Formula & Space group & Method & Result \\
\hline
Ga$_{2}$S$_{3}$ & C2/m & r2SCAN+rVV10 & valence band DOS mass 2.4 m₀; valence-band effective DOS at 300 K 9.3e+19 cm⁻³; energy offset between the first and second valence bands 0.16 eV \\
CrInSe$_{3}$ & P2$_{1}$/m & r2SCAN+rVV10 & valence band DOS mass 1.3 m₀; valence-band effective DOS at 300 K 3.5e+19 cm⁻³; E(VB) − E(VB−1) in the spin channel of the valence-band maximum 0.26 eV \\
GeHgI$_{4}$ & C2/m & r2SCAN+rVV10 & valence band DOS mass 3.3 m₀; valence-band effective DOS at 300 K 1.5e+20 cm⁻³; energy offset between the first and second valence bands 0.29 eV \\
F$_{3}$OV & Cm & r2SCAN+rVV10 & valence band DOS mass 6.2 m₀; valence-band effective DOS at 300 K 3.9e+20 cm⁻³; energy offset between the first and second valence bands 0.19 eV \\
Cl$_{4}$OReTl & C2/m & r2SCAN+rVV10 & valence band DOS mass 2.2 m₀; valence-band effective DOS at 300 K 8e+19 cm⁻³; E(VB) − E(VB−1) in the spin channel of the valence-band maximum 0.04 eV \\
CaAu2SnSe4 & I222 & r2SCAN+rVV10 & valence band DOS mass 1.0 m₀; valence-band effective DOS at 300 K 2.6e+19 cm⁻³; energy offset between the first and second valence bands 0.58 eV \\
Co(O2)F2 & P2/c & r2SCAN+U+rVV10 & valence band DOS mass 31 m₀; valence-band effective DOS at 300 K 4.2e+21 cm⁻³; E(VB) − E(VB−1) in the spin channel of the valence-band maximum 0.00 eV \\
Bi(HF)(BF4)2F & P21/m & r2SCAN+rVV10 & valence band DOS mass 7.3 m₀; valence-band effective DOS at 300 K 4.9e+20 cm⁻³; energy offset between the first and second valence bands 0.14 eV \\
As$_{2}$O$_{3}$ & C2 & r2SCAN+rVV10 & valence band DOS mass 1.6 m₀; valence-band effective DOS at 300 K 5.1e+19 cm⁻³; energy offset between the first and second valence bands 1.46 eV \\
ScTeI & Pmmn & r2SCAN+rVV10 & valence band DOS mass 0.76 m₀; valence-band effective DOS at 300 K 1.7e+19 cm⁻³; energy offset between the first and second valence bands 0.23 eV \\
B$_{2}$BaH$_{14}$N$_{2}$ & Pnc2 & r2SCAN+rVV10 & valence band DOS mass 7.3 m₀; valence-band effective DOS at 300 K 4.9e+20 cm⁻³; energy offset between the first and second valence bands 0.00 eV \\
Te$_{5}$Zr & Cm & r2SCAN+rVV10 & valence band DOS mass 1.8 m₀; valence-band effective DOS at 300 K 6e+19 cm⁻³; energy offset between the first and second valence bands 0.21 eV \\
Se$_{6}$Sn$_{2}$Ti & C2/m & r2SCAN+rVV10 & valence band DOS mass 1.0 m₀; valence-band effective DOS at 300 K 2.5e+19 cm⁻³; energy offset between the first and second valence bands 0.04 eV \\
orthorhombic TiNbO5H & Pnma, orthorhombic & r2SCAN+rVV10 & valence band DOS mass 11 m₀; valence-band effective DOS at 300 K 8.9e+20 cm⁻³; energy offset between the first and second valence bands 0.00 eV \\
Co$_{9}$FeO$_{20}$ & P$\bar{1}$ & r2SCAN+U+rVV10 & valence band DOS mass 9.3 m₀; valence-band effective DOS at 300 K 7.1e+20 cm⁻³; E(VB) − E(VB−1) in the spin channel of the valence-band maximum 0.40 eV \\
CuS$_{2}$Sb & Pnma & r2SCAN+rVV10 & valence band DOS mass 1.8 m₀; valence-band effective DOS at 300 K 6.3e+19 cm⁻³; energy offset between the first and second valence bands 0.00 eV \\